First-principles data

Compound	System	Method	Remark	Lowest-formation-energy charge state with the Fermi level at the valence band edge of 4H-SiC [e]	Most stable charge state when E_F lies at the CBM of 4H-SiC [e]
La substituting for Si close to the interface of SiO2 with the polar 4H-SiC surfaces	3.0 Å into the amorphous SiO2 from interface 2, the C face, (000-1), of 4H-SiC against SiO2, at a site bonded to 1 C + 3 O	HSE06	one site in one model; shallow levels aren't counted; includes a wider rearrangement of the stack	1	-1